First-principles data

With SCAN+rVV10, we obtain for a neutral Ir self-interstitial in Ga4AgIr3La2 (P-4m2) (30-atom supercell, referenced to the pure elements) (remark: doubtful: it includes the strain energy of another functional's geometry) a formation energy of 0.56 eV.
Calculations on a neutral missing Si atom (site 3 of 6) in ordered Sn0.125Ge0.125Si0.75 (Pmm2) (32-atom supercell, referenced to the pure elements) with DFT-PBEsol yield a formation energy of 1.68 eV.